Computed values

Formula, Space group, Functional, Calculated VBM–CBM gap [eV]
Na2S3Sb2Se, Pm, HSE06, 1.54
Cd2Zn2SeTe3, Pmm2, HSEsol, 1.39